trigonal Nb6C5N (P-31m), -0.5% (0001) biaxial strain by DFT-PBEsol => calculated band gap 0.00 eV
orthorhombic Ni4Co5WMo2 (Pmm2) by SevenNet-l3i5 (machine-learned potential) => shear modulus (Hill average) 103.8 GPa, Young's modulus (Hill average) 276.5 GPa, Poisson's ratio (Hill average) 0.332, longitudinal speed of sound in a polycrystal 6.220 km/s, transverse speed of sound in a polycrystal 3.121 km/s, elastic Debye temperature 458.4 K
trigonal SnHfS2Te2 (P-3m1), +1% (0001) biaxial strain by r2SCAN+D3(BJ) => strain normal to the (0001) plane -0.718 %
tetragonal Zn3Se2Te (I-4m2), +3% uniaxial deformation along [100], cell otherwise fixed by PBE0-1/3 => calculated band gap 2.99 eV